According to DFT-HSE06, tetragonal In<sub>2</sub>Ir<sub>2</sub>La [#139] has a density of states within about 0.2 eV of the Fermi energy of 0.434 states/eV per atom. According to DFT-HSE06, tetragonal AuNiTi<sub>2</sub> [#99] has a density of states within about 0.2 eV of the Fermi energy of 0.480 states/eV per atom and an average band velocity magnitude at E<sub>F</sub> of 4.252 10⁵ m/s. According to DFT-HSE06, Al2B3As3Sb2 [Imm2] (at 8 GPa) has a density of states within about 0.2 eV of the Fermi energy of 0.040 states/eV per atom. According to DFT-PBEsol, tetragonal Sb<sub>2</sub>CrO<sub>2</sub>Se<sub>3</sub> [#139] has a density of states within about 0.2 eV of the Fermi energy of 0.559 states/eV per atom, a spin polarization P close to the Fermi level of 42.10 %, a Voigt–Reuss–Hill shear modulus of 37.76 GPa, a Young's modulus (Voigt–Reuss–Hill average) of 98.96 GPa, an elastic stiffness constant C<sub>11</sub> of 143.6 GPa and an elastic stiffness constant C<sub>12</sub> of 85.35 GPa.